Computed values

Compound & System & Functional & Remark & net Mo growth per cycle at 400 °C [atoms/nm²] & net Si growth per cycle at 400 °C [atoms/nm²] \\
\hline
thermal ALD of MoSi2 on Si-terminated hexagonal MoSi2(10-11) from MoF6, then SiHCl3, then H2 & doses: 10 Pa for 2 s then 100 Pa for 10 s then 100 Pa for 10 s, with 5 s purges & a mean-field microkinetic model on r2SCAN+rVV10//rev-vdW-DF2 (worse than guessing on published processes) & this model missed its lab check; saturation is unsure, as dense layers rebuild the surface; self-limited growth, off the film's composition & 0.63 & 0.058 \\